| compound | symmetry | theory | result | lab value |
|---|---|---|---|---|
| PbTe2 | I4/mcm | r2SCAN+rVV10 | density 7.75 g cm⁻³; E_compound − E_competing phases 50 meV/atom; cohesion energy 2.98 eV atom⁻¹; density of states at the Fermi level 0.05 per eV per atom | - |
| wurtzite MgSe | - | r2SCAN+rVV10 | density 3.29 g cm⁻³; E_compound − E_competing phases 19 meV/atom; cohesion energy 3.71 eV atom⁻¹ | MgSe (phase not stated): cohesive energy 662 kJ/mol (heats of formation); MgSe (rock salt, Fm-3m): density 4.21 g/cm³ |
| Cs2Mg3SnP4 | Cm | r2SCAN meta-GGA | density 3.44 g cm⁻³; E_compound − E_competing phases 22 meV/atom; cohesion energy 2.99 eV atom⁻¹ | - |
| Nb4N5 | I4/m | r2SCAN meta-GGA | density 7.24 g cm⁻³; E_compound − E_competing phases 26 meV/atom; cohesion energy 6.75 eV atom⁻¹; density of states at the Fermi level 0.20 per eV per atom | - |